{"compound": "TlH₂N", "space_group": "P2₁/m", "system": "ε_biax = +1% in the (001) plane", "method": "r2SCAN+rVV10", "lattice constant b [Å]": 3.527, "mean distance to the nearest neighbour [Å]": 1.379, "shortest distance from N to its first shell of neighbours [Å]": 1.025, "longest distance from N to its first shell of neighbours [Å]": 1.025}